Simulation summary

Task: estimate the r2SCAN+rVV10 result for Ti3SnO8 (P2).
Answer: shear modulus 93 GPa and Young's modulus 246 GPa

Task: estimate the r2SCAN, from the optical spectrum result for Ca2CuGe2 (C2/m).
Answer: plasma energy of the free electrons 3.30 eV

Task: estimate the DFT (r2SCAN) result for Zr2CdN (P63/mmc).
Answer: bulk modulus 129 GPa

Task: estimate the HSE06+D3 result for CuPt-ordered GaAlAs2 (R3m).
Answer: energy of formation -0.48 eV/atom

Task: estimate the r2SCAN+U result for Ba2CuTeO6 (I4/mmm) (remark: without LO-TO splitting).
Answer: top optical phonon 709 cm-1

Task: estimate the ensemble Monte Carlo (on r2SCAN's valleys corrected by HSE06) result for Zn2SiS4 (I-42m).
Answer: fall of the electrons' velocity between the field of its maximum and twice that field 30 %, maximum drift velocity of electrons 1.42 10⁷ cm/s, field at which electrons reach 90% of their maximum velocity 81 kV/cm, electron mobility along the field by Monte Carlo 230 cm²/(V s), field at the electrons' peak velocity 110 kV/cm and mean energy of electrons at 100 kV/cm 0.152 eV

Q: What does Boltzmann equation in r2SCAN, with Ba's mass set to 28.1 give for BaRh2Si9 (C2/c) (temperature: 300, mass of: Ba, mass: 28.1)?
A: The mean lattice thermal conductivity at 300 K by the Boltzmann equation in r2SCAN, with one element's mass changed is 7.44 W/(m K), the lattice thermal conductivity in its best direction at 300 K by the Boltzmann equation in r2SCAN, with one element's mass changed is 9.28 W/(m K), the lattice thermal conductivity in its worst direction at 300 K by the Boltzmann equation in r2SCAN, with one element's mass changed is 5.15 W/(m K), the ratio of the best direction's lattice thermal conductivity to the worst's at 300 K by the Boltzmann equation in r2SCAN, with one element's mass changed is 1.80, the mean lattice thermal conductivity with one isotope of each element at 300 K by the Boltzmann equation in r2SCAN, with one element's mass changed is 7.47 W/(m K) and the mean width of the phonons, as a share of their frequency, at 300 K by the Boltzmann equation in r2SCAN, with one element's mass changed is 0.81 %.

Task: estimate the rev-vdW-DF2 result for Y3CSe2 (P-3m1).
Answer: net moment 0.00 μB/atom